Q: What does r2SCAN+D3(BJ)-ATM give for RbScTeSe in P1, #1?
A: The reciprocal of the direction-averaged inverse hole effective mass is 0.388 m₀ and the mixing enthalpy with respect to R-3m RbScTe2 and R-3m RbScSe2 is 17.72 meV per atom.